Simulation summary

Task: estimate the r2SCAN+rVV10 result for a neutral vacant Cl site in rhombohedral LiZr₆BCl₁₂ (R-3).
Answer: change in net magnetic moment per vacancy 1 Bohr magnetons

Q: What does r2SCAN meta-GGA give for a (31-1) slab of monoclinic Mo₂Tc₂C₃ (C2/m)?
A: The work function Φ is 4.3 eV.